According to DD-PBE0 on HSE06 geometries, Os on Hf's site in monoclinic HfO2 (space group P21/c) (charge 0, spin 1, about C1 symmetry, nucleus: Os with 6 O at 1.94 to 2.17 Å, part of the defect and with the most spin) has a spin-up minus spin-down electron count in the atom's Voronoi cell of 1.520 electrons. According to HSE06 hybrid DFT, Si on Al's site next to Zr on Al's site in wurtzite AlN (space group P63mc) (charge +1, spin 1/2, about C1 symmetry, nucleus: Zr with 5 N at 2.03 to 2.73 Å, part of the defect and with the most spin) has a spin-up minus spin-down electron count in the atom's Voronoi cell of 0.615 electrons, a l = 0 projected spin population in the atom's PAW sphere of 0.041 electrons, an integrated p spin density inside the atomic PAW sphere of -0.002 electrons, a Nd↑ − Nd↓ in the atom's PAW sphere of 0.428 electrons and a Nf↑ − Nf↓ in the atom's PAW sphere of 0.001 electrons. According to DD-PBE0 on HSE06 geometries, the bismuth–zinc complex (Bi(Si)–Zn(Si)) in elemental silicon-I (charge 0, spin 1/2, about Cs symmetry, nucleus: Si with 4 Si at 2.35 to 2.36 Å, 3.76 Å from the atom with the most spin) (remark: probably depends on the cell's size) has a spin-up minus spin-down electron count in the atom's Voronoi cell of 0.029 electrons. At the PBEsol on HSE06 geometries level, the boron–magnesium complex (B(Si)–Mg(Si)) in 4H-carborundum (4H polytype, charge +1, spin 1, on the quasi-cubic site of Si and the quasi-cubic site of Si, about C1 symmetry, nucleus: Si with 4 C at 1.85 to 1.88 Å, 1.85 Å from the atom with the most spin) shows a spin-up minus spin-down electron count in the atom's Voronoi cell of 0.004 electrons. According to DD-PBE0 on HSE06 geometries, the germanium–magnesium complex (Ge(Si)–Mg(Si)) in beta-trisilicon tetranitride (space group P6₃/m) (charge -1, spin 1/2, about Cs symmetry, nucleus: Si with 4 N at 1.65 to 1.77 Å, 3.48 Å from the atom with the most spin, mean of 2 alike) has a spin-up minus spin-down electron count in the atom's Voronoi cell of 0.000 electrons. According to HSE06 hybrid DFT, Si on Hf's site next to W on Hf's site in HfZrO4 (space group Pc) (polar orthorhombic phase, Hf and Zr in alternate (001) planes, charge 0, spin 1, about C1 symmetry, nucleus: Si with 4 O at 1.65 to 1.70 Å, part of the defect, 4.15 Å from the atom with the most spin) has a spin-up minus spin-down electron count in the atom's Voronoi cell of 0.002 electrons. At the PBEsol on HSE06 geometries level, the tin–sodium complex (Sn(Si)–Naᵢ) in α-quartz silicon(IV) oxide (space group P3₂21) (charge 0, spin 1/2, about C1 symmetry, nucleus: Sn with 4 O at 1.99 to 2.05 Å, part of the defect and with the most spin) shows a spin-up minus spin-down electron count in the atom's Voronoi cell of 0.457 electrons. According to HSE06 hybrid DFT, Ti on Zr's site next to interstitial O in monoclinic ZrO2 (space group P21/c) (charge -1, spin 1/2, about C1 symmetry, nucleus: Zr with 7 O at 2.06 to 2.28 Å, 3.2 Å from the atom with the most spin) (remark: this charge is never the stable one) has a spin-up minus spin-down electron count in the atom's Voronoi cell of -0.007 electrons, a l = 0 projected spin population in the atom's PAW sphere of -0.001 electrons and a Nd↑ − Nd↓ in the atom's PAW sphere of -0.005 electrons. At the r2SCAN on HSE06 geometries level, a rhenium-on-gallium substitution in wurtzite gallium mononitride (charge +2, spin 1, about C3v symmetry, nucleus: N with 4 Ga at 1.93 to 1.96 Å, 3.77 Å from the atom with the most spin, mean of 6 alike) shows a spin-up minus spin-down electron count in the atom's Voronoi cell of 0.005 electrons. According to r2SCAN on HSE06 geometries, a zirconium-on-gallium substitution in zinc-blende gallium monophosphide (space group F4̄3m) (charge -1, spin 1, about Td symmetry, nucleus: P with 3 Ga at 2.33 to 2.34 Å and 1 Zr at 2.51 Å, 2.51 Å from the atom with the most spin, mean of 4 alike) has a spin-up minus spin-down electron count in the atom's Voronoi cell of 0.062 electrons. At the DD-PBE0 on HSE06 geometries level, the vanadium interstitial in zinc-blende Si₀.₅Ge₀.₅ (space group F4̄3m) (an ordered alloy, charge +1, spin 2, about Td symmetry, nucleus: Si with 4 Ge at 2.40 Å, 9.91 Å from the atom with the most spin, mean of 12 alike) (remark: the ground state is unsure; a mean over unlike nuclei or directions) shows a spin-up minus spin-down electron count in the atom's Voronoi cell of 0.002 electrons. At the r2SCAN on HSE06 geometries level, the chromium interstitial in diamond-cubic germanium (space group Fd3̄m) (at the measured lattice, charge +1, spin 5/2, about Td symmetry, nucleus: Ge with 4 Ge at 2.43 to 2.51 Å and 1 Cr at 2.58 Å, 2.58 Å from the atom with the most spin, mean of 4 alike) shows a spin-up minus spin-down electron count in the atom's Voronoi cell of 0.060 electrons. At the HSE06 hybrid DFT level, the phosphorus–phosphorus complex (P(Si)–P(Si)) in zircon-type hafnium(IV) silicate (charge -1, spin 1/2, about C1 symmetry, nucleus: P with 4 O at 1.68 to 1.74 Å and 1 P at 2.23 Å, part of the defect and with the most spin) (remark: this charge is never the stable one) shows a spin-up minus spin-down electron count in the atom's Voronoi cell of 0.453 electrons, a l = 0 projected spin population in the atom's PAW sphere of 0.125 electrons, an integrated p spin density inside the atomic PAW sphere of 0.152 electrons and a Nd↑ − Nd↓ in the atom's PAW sphere of 0.045 electrons. According to DD-PBE0 on HSE06 geometries, the titanium–zinc complex (Ti(Ga)–Zn(Ga)) in monoclinic gallium sesquioxide (charge +1, spin 1/2, on the Ga site with 4 O at a mean 1.84 Å and the Ga site with 6 O at a mean 2.00 Å, about C1 symmetry, nucleus: Ti with 6 O at 1.81 to 2.14 Å, part of the defect, 4.65 Å from the atom with the most spin) has a spin-up minus spin-down electron count in the atom's Voronoi cell of 0.000 electrons. According to DD-PBE0 on HSE06 geometries, a palladium-on-titanium substitution in rutile (titanium(IV) oxide) (charge -1, spin 1/2, about D2h symmetry, nucleus: Ti with 6 O at 1.87 to 2.00 Å, 3.58 Å from the atom with the most spin, mean of 4 alike) has a spin-up minus spin-down electron count in the atom's Voronoi cell of 0.033 electrons. According to PBEsol on HSE06 geometries, Al on Si's site next to P on Si's site in Si2N2O (space group Cmc21) (charge -1, spin 1/2, about C1 symmetry, nucleus: Si with 1 O at 1.62 Å and 3 N at 1.70 to 1.72 Å, 3.03 Å from the atom with the most spin) (remark: this charge is never the stable one) has a spin-up minus spin-down electron count in the atom's Voronoi cell of 0.014 electrons.